Formula & Space group & Functional & Result \\
\hline
monoclinic Bi₃Pd₅Sc₂ & C2/c & r2SCAN+rVV10 & net magnetic moment μ 0.00 μ_B/atom \\
monoclinic Fe₁₀Mn₄O₂₁ & C2/c & r2SCAN+U & highest magnetic moment on any atom 3.88 Bohr magnetons; saturation magnetization 0.00 T; FM stabilisation energy against the most favourable competing order -189 meV per magnetic atom \\
orthorhombic CaLi₂C₄ & Pnma & DFT (r2SCAN) & net magnetic moment μ 0.00 μ_B/atom \\
tetragonal MoCsO₃F (110) & P4̄2₁m & DFT-PBEsol & surface formation energy 0.34 J m⁻² \\